DFT results

With r2SCAN with half a core hole, we obtain for a random O atom in low-density amorphous InGaZnO4 (5.24 g/cm³) (without defects) (remark: such values missed their lab check; a learned potential made the glass) an O K-edge XAS onset energy averaged over 32 sites (at a cross section of 0.25 Mb, broadened by 1 eV, aligned to the experimental ZnO peak) of 532.11 eV, a lower end of the range of oxygen K-edge onsets across 32 sites (defined at 0.25 Mb, 1 eV spectral broadening, energy axis calibrated with the measured ZnO peak) of 531.25 eV, a maximum O K-edge absorption onset over 32 sites (cross-section threshold 0.25 Mb, 1 eV broadening, calibrated to the measured ZnO peak) of 533.30 eV, a 1σ spread in the O K-edge onset energy across 32 sites of 0.63 eV, a photon energy at which the O K-edge cross-section first reaches 0.25 Mb, averaged over the 3 sites bonded to 2 Ga and 1 Zn (1 eV broadening, calibrated to the measured ZnO peak) of 532.94 eV and a photon energy at which the O K-edge cross-section first reaches 0.25 Mb, averaged over the 3 sites bonded to 2 In and 2 Zn (1 eV broadening, calibrated to the measured ZnO peak) of 531.57 eV.